First-principles data

formula; case; functional; remark; H/D diffusivity ratio, DH/DD, at 100 °C; H/D diffusivity ratio, DH/DD, at 200 °C; H/D diffusivity ratio, DH/DD, at 300 °C; H/D diffusivity ratio, DH/DD, at 400 °C
H_i in amorphous InGaZnO₄ with a low mass density of 4.75 g/cm³; 168-atom sample no. 8; r2SCAN + transition-state theory; "a learned potential made the glass; not checked against measurements"; 2.3; 1.9; 1.7; 1.6